r2SCAN run on SrGa3Al9O19 (P63/mmc) finished: average Bader volume per Sr atom = 15.7 Å³, average Bader volume per Ga atom = 8.3 Å³, average Bader volume per Al atom = 3.1 Å³, average Bader volume per O atom = 12.3 Å³
r2SCAN run on Y3Co2Ga (P4/mmm) finished: average Bader volume per Y atom = 16.3 Å³, average Bader volume per Co atom = 24.2 Å³, average Bader volume per Ga atom = 27.5 Å³
r2SCAN run on Sr2Ni15Cu2 (R-3m) finished: average Bader volume per Sr atom = 15.8 Å³, average Bader volume per Ni atom = 12.7 Å³, average Bader volume per Cu atom = 11.6 Å³
r2SCAN run on Cu3AmS3 (P-31m) finished: average Bader volume per Cu atom = 12.7 Å³, average Bader volume per Am atom = 19.7 Å³, average Bader volume per S atom = 22.7 Å³
r2SCAN run on K2TlNpO5 (Immm) finished: average Bader volume per K atom = 20.1 Å³, average Bader volume per Tl atom = 31.4 Å³, average Bader volume per Np atom = 12.9 Å³, average Bader volume per O atom = 16.1 Å³
r2SCAN+rVV10 run on Tl2Po3 (C2/c) finished: average Bader volume per Tl atom = 31.6 Å³, average Bader volume per Po atom = 38.6 Å³
r2SCAN run on TaCo4Zn (F-43m) finished: average Bader volume per Ta atom = 14.2 Å³, average Bader volume per Co atom = 11.8 Å³, average Bader volume per Zn atom = 12.1 Å³
r2SCAN+rVV10 run on C26H40P2 (P-1) finished: average Bader volume per C atom = 10.2 Å³, average Bader volume per H atom = 6.9 Å³, average Bader volume per P atom = 19.0 Å³